Simulation summary

an O vacancy with added N near the interface of amorphous Al2O3 on bixbyite In2O3(001), 0.0 Å into the bixbyite In2O3 from interface 1 by hybrid DFT (HSE06) (remark: one site in one model; shallow levels aren't counted; includes a wider rearrangement of the stack) → ground-state defect charge q for εF at the valence-band maximum of In2O3 (bixbyite) 3 e, thermodynamically stable charge state q at EF = Ec of bixbyite In2O3 -1 e